Simulation summary

Crystal  Symmetry  Method  Result
Li2TiV2O6  P-1, No. 2  r2SCAN+U shifted to the HSE06 gap  calculated absorption onset relative to the band gap 0.15 eV; E_onset (direct absorption, α = 10/μm) 2.91 eV; absorption coefficient at 589 nm from direct transitions 0.00 per μm; η_max of an ideal 0.5 μm thick solar cell (direct transitions only) 8.7 %
ScHf2Zn6  P6/mmm, No. 191  r2SCAN  interband part of Im ε(ω) at a photon energy of 3 eV 9.9; interband part of Im ε(ω) at a photon energy of 5 eV 11
La8RhIr4  R-3m, No. 166  r2SCAN  product of resistivity and electron mean free path along the least favourable axis 28.0 ×10⁻¹⁶ Ω m²; spin polarisation of the current 32 %
C4H10Sb  P-1, No. 2  HSE06  calculated min. direct gap 1.88 eV; calculated band gap with SOC 1.87 eV; calculated lowest direct energy gap with spin–orbit effects 1.87 eV
Cs2BaP2O7  P21/c  r2SCAN  first-neighbor distance r(P–O) 1.52 angstrom; first-neighbor distance r(Ba–O) 2.64 angstrom; first-neighbor distance r(Cs–O) 3.09 angstrom
antifluorite Rb2Se  Fm-3m  r2SCAN+rVV10  bulk-to-shear modulus ratio 2.51; speed of longitudinal sound waves 2.77 km s⁻¹; shear-wave speed cs 1.41 km s⁻¹; average sound velocity 1.58 km s⁻¹; characteristic Debye temperature Θ 135 K; theoretical minimum κL 0.26 W/mK
ScPdGe  Pnma, No. 62  r2SCAN  mean atomic volume 17 Å³/atom
Sr2CrSbO6  P21/c, No. 14  r2SCAN+U  average Sr Bader charge 1.63 e; average Cr Bader charge 1.92 e; average Sb Bader charge 3.09 e; average O Bader charge -1.38 e
Ti6Ni5Pt  P-1, No. 2  r2SCAN  formation energy per atom -0.5 eV atom⁻¹
Cu4ZnAl3  Pmma, No. 51  r2SCAN  Cu-3d N(EF) per eV per Cu atom 0.054; Zn-3d N(EF) per eV per Zn atom 0.007; Al-3p N(EF) per eV per Al atom 0.23
BaIrAl6  P4/mmm, No. 123  r2SCAN  first-neighbor distance r(Ir–Al) 2.56 angstrom; distance between nearest aluminum atoms 2.66 angstrom; first-neighbor distance r(Ba–Al) 3.36 angstrom
PbZnNiO4  Imma  r2SCAN+U shifted to the HSE06 gap  calculated absorption onset relative to the band gap 1.02 eV; E_onset (direct absorption, α = 10/μm) 3.22 eV; absorption coefficient at 589 nm from direct transitions 0.13 per μm; η_max of an ideal 0.5 μm thick solar cell (direct transitions only) 8.7 %